First-principles data

Within DFT (r2SCAN), C at the Ir Σ3 (112)[1-10] symmetric tilt GB (fcc) (energetically preferred site, 0.72 nm² of boundary area per solute atom) is found to have a r_min(C–Ir) measured from the solute of 2.03 angstrom, a Bader charge of solute C of -0.57 e and a carbon solute atomic volume from Voronoi analysis of 9.5 Å^3.